When SnS, doped with 10^18.1 cm⁻³ Na, grown at 350 °C with anion share 1 and 10^−4 bar of hydrogen, annealed at 350 °C is calculated with HSE (33% exact exchange) defect energies in mass action (remark: hydrogen from H2 or its compound with the anion, whichever gives it the lower chemical potential; an upper limit), the base-10 logarithm of the compensating charge per cubic centimeter is 12.
We ran our DFT code (r²SCAN) on beryllium-doped c-BN with a doping level of 10^18.78/cm³, grown in a hydrogen ambient at 10^0 bar (T_growth = 900 °C, anion share = 1) (remark: hydrogen from H2 or its compound with the anion, whichever gives it the lower chemical potential; an upper limit) and found that its base-10 logarithm of the compensating charge per cubic centimeter is 12.
When WS2 grown in a hydrogen ambient (10^−3.5 bar, 1100 °C, anion share 0.3) with Ta at a doping level of 10^20.6 cm⁻³ and given a post-growth anneal at 425 °C is calculated with VASP (PBEsol) (remark: hydrogen from H2 or its compound with the anion, whichever gives it the lower chemical potential; an upper limit), the base-10 logarithm of the compensating charge per cubic centimeter is 12.
We ran VASP (PBEsol) on B-doped (10^19.25 cm⁻³) SiGe with x_Ge = 10% and a growth temperature of 800 °C (remark: an upper limit) and found that its base-10 logarithm of the compensating charge per cubic centimeter is 12.
When BP with 40% BAs, doped with 10^18.5 cm⁻³ Be, grown at 900 °C with anion share 0.4 and 10^−3 bar of hydrogen, annealed at 575 °C is calculated with VASP (PBEsol with hybrid band edges) (remark: an upper limit), the base-10 logarithm of the compensating charge per cubic centimeter is 12.
When BAs, doped with 10^18.75 cm⁻³ Be, grown at 900 °C with anion share 0.1 is calculated with VASP (PBEsol) (remark: an upper limit), the base-10 logarithm of the compensating charge per cubic centimeter is 12.
When a crystal of WSe2 grown at anion share 0.1 and a temperature of 600 °C, with tantalum doping of 10^18 per cm³ is calculated with VASP (PBEsol with hybrid band edges) (remark: an upper limit), the base-10 logarithm of the compensating charge per cubic centimeter is 12.
When GaSb, doped with 10^18.16 cm⁻³ Zn, grown at 400 °C with anion share 0.62 is calculated with HSE (33% exact exchange) defect energies in mass action (remark: an upper limit), the base-10 logarithm of the compensating charge per cubic centimeter is 12.
We ran VASP (PBEsol) on CuGaO2 doped to 10^17 cm⁻³ with magnesium and prepared at a growth temperature of 630 °C, a copper share of 1 and an anion share of 0 (remark: an upper limit) and found that its base-10 logarithm of the compensating charge per cubic centimeter is 12.
We ran our DFT code (r²SCAN) on BP, doped with 10^18.25 cm⁻³ Be, grown at 1100 °C with anion share 0.5 (remark: an upper limit) and found that its base-10 logarithm of the compensating charge per cubic centimeter is 12.
When GeO2 grown in a hydrogen ambient (10^−1 bar, 800 °C, anion share 1) with Ga at a doping level of 10^15.2 cm⁻³ and given a post-growth anneal at 750 °C is calculated with VASP (PBEsol) (remark: hydrogen from H2 or its compound with the anion, whichever gives it the lower chemical potential; an upper limit), the base-10 logarithm of the compensating charge per cubic centimeter is 12.
When GaP grown in a hydrogen ambient (10^−1 bar, 550 °C, anion share 0.8) with Zn at a doping level of 10^17.45 cm⁻³ and given a post-growth anneal at 550 °C is calculated with VASP (PBEsol) (remark: an upper limit), the base-10 logarithm of the compensating charge per cubic centimeter is 12.
When Cu2O grown in a hydrogen ambient (10^0 bar, 860 °C, anion share 1) with Ca at a doping level of 10^15 cm⁻³ and given a post-growth anneal at 500 °C is calculated with our DFT code (r²SCAN) (remark: hydrogen from H2 or its compound with the anion, whichever gives it the lower chemical potential), the base-10 logarithm of the compensating charge per cubic centimeter is 15.97.
When Ge, doped with 10^19 cm⁻³ Ga, grown at 600 °C is calculated with VASP (PBEsol with hybrid band edges) (remark: an upper limit), the base-10 logarithm of the compensating charge per cubic centimeter is 12.
When Al-doped 4H-SiC (10^17.8 cm⁻³) grown at 1500 °C with an anion share of 1 is calculated with HSE06 defect energies in mass action (remark: an upper limit), the base-10 logarithm of the compensating charge per cubic centimeter is 12.
When diamond (C) containing 10^19 Be atoms/cm³ after growth at 1700 °C is calculated with VASP (PBEsol) (remark: an upper limit), the base-10 logarithm of the compensating charge per cubic centimeter is 12.
We ran VASP (PBEsol with hybrid band edges) on CuAlS2 doped to 10^15 cm⁻³ with magnesium and prepared at a growth temperature of 800 °C, a copper share of 1 and an anion share of 1 and found that its base-10 logarithm of the compensating charge per cubic centimeter is 18.31 and its chemical-potential supersaturation is -1.17 eV.
When Nb-doped (10^20.7 cm⁻³) WSe2 alloyed with 30% WS2 and grown at 650 °C with an anion share of 0.7 is calculated with our DFT code (r²SCAN) (remark: an upper limit), the base-10 logarithm of the compensating charge per cubic centimeter is 12.
We ran our DFT code (r²SCAN) on Cu- and S-doped CdTe (N_Cu = 10^18 cm⁻³, N_S = 10^19 cm⁻³, T_growth = 400 °C, anion share = 1) (remark: an upper limit) and found that its base-10 logarithm of the compensating charge per cubic centimeter is 12.
When P-doped (10^16.67 cm⁻³) ZnTe alloyed with 10% CdTe and grown at 700 °C with an anion share of 0.38 is calculated with our DFT code (r²SCAN) (remark: an upper limit), the base-10 logarithm of the compensating charge per cubic centimeter is 12.
We ran our DFT code (r²SCAN) on SnO, doped with 10^16 cm⁻³ Na, grown at 500 °C with anion share 0 (remark: an upper limit) and found that its base-10 logarithm of the compensating charge per cubic centimeter is 12.
When Ga-doped (10^19.5 cm⁻³) SiGe with x_Ge = 25% and a growth temperature of 900 °C is calculated with our DFT code (r²SCAN) (remark: an upper limit), the base-10 logarithm of the compensating charge per cubic centimeter is 12.
We ran VASP (PBEsol with hybrid band edges) on GaP, doped with 10^16.4 cm⁻³ Be, grown at 725 °C with anion share 0 and 10^−1.5 bar of hydrogen, annealed at 375 °C (remark: an upper limit) and found that its base-10 logarithm of the compensating charge per cubic centimeter is 12.
When a crystal of CuBr grown at anion share 1 and a temperature of 120 °C, with sodium doping of 10^16.5 per cm³ is calculated with HSE (33% exact exchange) defect energies in mass action (remark: an upper limit), the base-10 logarithm of the compensating charge per cubic centimeter is 12.